{"compound": "hexagonal Zr2GeN", "space_group": "P6_3/mmc", "method": "r2SCAN", "magnetization M [μ_B/atom]": 0.00}
{"compound": "(105) tetragonal V2Tc2Si surface", "space_group": "I4/mmm", "method": "r2SCAN", "E_vac − E_F [eV]": 4.75}
{"compound": "Cu3Al", "space_group": "I4/mmm", "system": "(111) surface", "method": "r2SCAN", "surface energy γ [J m-2]": 1.69}
{"compound": "orthorhombic K2Zn2ThSe3S2", "space_group": "Cmcm", "method": "r2SCAN", "G [GPa]": 11, "Young's modulus (Y) [GPa]": 29}